First-principles data

monoclinic Al$_{8}$Mo$_{3}$ (space group C2/m, No. 12), Mo-on-Al antisite, Wyckoff 4i Al site, nearest atom Al at 2.65 Å, cell angle β = 101°
functional: RPBE + dilute-defect thermodynamics
remark: not checked against measurements
effective formation energy at low temperature (stoichiometric crystal): 2.51 eV

hexagonal niobium disilicide (space group P6$_{2}$22, No. 180), Nb self-interstitial
functional: PBEsol + dilute-defect thermodynamics
remark: not checked against measurements
effective formation energy at low temperature (stoichiometric crystal): 5.93 eV

cubic OsAl (space group Pm$\bar{3}$m, No. 221), Al-on-Os antisite
functional: r²SCAN + dilute-defect thermodynamics
remark: not checked against measurements
effective formation energy at low temperature (stoichiometric crystal): 0.96 eV

orthorhombic zirconium monosilicide (space group Cmcm, No. 63), Zr self-interstitial, displacing one Si atom from its lattice site
functional: RPBE + dilute-defect thermodynamics
remark: not checked against measurements; may not be converged with the cell's size
effective formation energy at low temperature (stoichiometric crystal): 7.71 eV

tetragonal tantalum trialuminide (space group I4/mmm, No. 139), Al vacancy defect, D0_22-ordered, aluminum site at Wyckoff 2b
functional: RPBE + dilute-defect thermodynamics
remark: not checked against measurements
effective formation energy at low temperature (stoichiometric crystal): 1.24 eV

hexagonal vanadium disilicide (space group P6$_{2}$22, No. 180), vanadium vacancy defect
functional: PBEsol + dilute-defect thermodynamics
remark: not checked against measurements
effective formation energy at low temperature (stoichiometric crystal): 2.13 eV

tetragonal zirconium trialuminide (space group I4/mmm, No. 139), Zr-on-Al antisite, Wyckoff position 4e (Al), D0_23 phase
functional: RPBE + dilute-defect thermodynamics
remark: not checked against measurements
effective formation energy at low temperature (stoichiometric crystal): 1.42 eV

orthorhombic platinum silicide (space group Pnma, No. 62), Pt self-interstitial
functional: PBEsol + dilute-defect thermodynamics
remark: not checked against measurements; the crystal distorts easily, so it may depend on the cell; may depend on the cell's size
effective formation energy at low temperature (stoichiometric crystal): 2.87 eV

Cu3Al (space group Pmmn), Cu vacancy, the 2b Cu site, with the a axis shorter than b
functional: RPBE + dilute-defect thermodynamics
remark: not checked against measurements
effective formation energy at low temperature (stoichiometric crystal): 0.88 eV

orthorhombic titanium disilicide (space group Cmcm, No. 63), Ti-on-Si antisite, 4c silicon site, first neighbor another silicon atom 2.51 Å away
functional: r²SCAN + dilute-defect thermodynamics
remark: not checked against measurements
effective formation energy at low temperature (stoichiometric crystal): 3.16 eV

cubic trinickel silicide (space group Pm$\bar{3}$m, No. 221), Ni vacancy defect
functional: RPBE + dilute-defect thermodynamics
remark: not checked against measurements
effective formation energy at low temperature (stoichiometric crystal): 1.34 eV

cubic osmium monosilicide (space group Pm$\bar{3}$m, No. 221), Si vacancy defect
functional: PBEsol + dilute-defect thermodynamics
remark: not checked against measurements; may not be converged with the cell's size
effective formation energy at low temperature (stoichiometric crystal): 1.15 eV

Al3Ni (space group Pnma), Al on Ni's site
functional: r²SCAN + dilute-defect thermodynamics
remark: not checked against measurements
effective formation energy at low temperature (stoichiometric crystal): 1.68 eV

tetragonal copper dialuminide (space group I4/mcm, No. 140), Cu self-interstitial
functional: r²SCAN + dilute-defect thermodynamics
remark: not checked against measurements
effective formation energy at low temperature (stoichiometric crystal): 1.22 eV

orthorhombic Al$_{6}$Re (space group Cmcm, No. 63), Re-on-Al antisite, 8e sublattice of Al
functional: r²SCAN + dilute-defect thermodynamics
remark: not checked against measurements
effective formation energy at low temperature (stoichiometric crystal): 2.40 eV

tetragonal ditantalum silicide (space group I4/mcm, No. 140), Si vacancy defect
functional: r²SCAN + dilute-defect thermodynamics
remark: not checked against measurements
effective formation energy at low temperature (stoichiometric crystal): 2.71 eV

cubic scandium trialuminide (space group Pm$\bar{3}$m, No. 221), Al self-interstitial
functional: PBEsol + dilute-defect thermodynamics
remark: not checked against measurements
effective formation energy at low temperature (stoichiometric crystal): 3.30 eV

rhombohedral calcium disilicide (space group R$\bar{3}$m, No. 166), Ca self-interstitial
functional: RPBE + dilute-defect thermodynamics
remark: not checked against measurements
effective formation energy at low temperature (stoichiometric crystal): 3.83 eV

orthorhombic Al$_{2}$Ti (space group Cmmm, No. 65), Ti-on-Al antisite, Al site at Wyckoff position 2b, cell with a < b
functional: r²SCAN + dilute-defect thermodynamics
remark: not checked against measurements; it's magnetic in only some functionals
effective formation energy at low temperature (stoichiometric crystal): 1.15 eV

Ni2Si (space group Pnma), interstitial Si
functional: PBEsol + dilute-defect thermodynamics
remark: not checked against measurements; a host atom left its site as it relaxed; may depend on the cell's size
effective formation energy at low temperature (stoichiometric crystal): 4.33 eV

orthorhombic Rh$_{2}$Si (space group Pnma, No. 62), Si-on-Rh antisite, Rh 4c site with nearest-neighbor Si at 2.39 Å
functional: RPBE + dilute-defect thermodynamics
remark: not checked against measurements
effective formation energy at low temperature (stoichiometric crystal): 2.56 eV

orthorhombic hafnium disilicide (space group Cmcm, No. 63), Hf self-interstitial
functional: r²SCAN + dilute-defect thermodynamics
remark: not checked against measurements
effective formation energy at low temperature (stoichiometric crystal): 6.53 eV

hexagonal Al$_{5}$W (space group P6$_{3}$22, No. 182), W self-interstitial
functional: RPBE + dilute-defect thermodynamics
remark: not checked against measurements; a host atom left its site as it relaxed; may depend on the cell's size
effective formation energy at low temperature (stoichiometric crystal): 5.65 eV

cubic Al$_{2}$Y (space group Fd$\bar{3}$m, No. 227), Al vacancy defect
functional: RPBE + dilute-defect thermodynamics
remark: not checked against measurements
effective formation energy at low temperature (stoichiometric crystal): 1.59 eV